r2SCAN+rVV10 run on AgCd2GaSe2S2 (Cm) finished: bulk modulus K = 52 GPa